Calculated properties

According to DFT-r2SCAN, MgCu4Zn3 (space group P4/mmm) has an average volume per atom of 13.0 Å³ per atom.